DFT results

In3Ga2AlN6 [P3m1], [11-20]–[1-100] shear strain: +3%
functional: DFT (PBEsol)
remark: doubtful: the differences between the cells may be largely numerical noise or rounding
hole eff. mass (directional harmonic avg.): 0.228 m_0

MgZnHf2O6 [R3]
functional: DFT (PBE)
remark: doubtful
hole eff. mass (directional harmonic avg.): 2.243 m_0

In4GaYN6 [Cm]
functional: DFT (PBEsol)
remark: doubtful
hole eff. mass (directional harmonic avg.): 1.825 m_0

matlockite-type SrFCl
functional: DFT (LDA)
hole eff. mass (directional harmonic avg.): 1.315 m_0

BaSrTi2O6 (BST50) [Fm-3m]
functional: DFT (r2SCAN)
remark: doubtful
hole eff. mass (directional harmonic avg.): 1.170 m_0

Hf5SiN8 [F-43m]
functional: DFT (PBE)
hole eff. mass (directional harmonic avg.): 0.728 m_0
Hill shear modulus: 107.1 GPa
aggregate Young's modulus Y (VRH): 277.0 GPa
C11: 362.3 GPa
C12: 154.4 GPa

ScCu2GaO4 [P-3m1]
functional: DFT (PBEsol)
remark: doubtful
hole eff. mass (directional harmonic avg.): 1.333 m_0

Ge2HfZrO6 [I4mm], at 6 GPa
functional: DFT (r2SCAN)
hole eff. mass (directional harmonic avg.): 0.684 m_0

BaAl2TiO6 [P4/mmm]
functional: DFT (PBE)
hole eff. mass (directional harmonic avg.): 1.744 m_0

KLaPdO3 [C2/m], (010) in-plane biaxial strain of +0.8%
functional: DFT (PBE)
remark: doubtful
hole eff. mass (directional harmonic avg.): 3.210 m_0

SnGeSi2O8 [Cmm2], (001) in-plane biaxial strain of -2%
functional: LAK
hole eff. mass (directional harmonic avg.): 1.399 m_0
strain energy: 11.32 meV per atom
average in-plane normal stress (+ tensile, − compressive): -9.666 GPa

Ag3PO4 (silver phosphate) [C2/c]
functional: DFT (PBE)
hole eff. mass (directional harmonic avg.): 1.607 m_0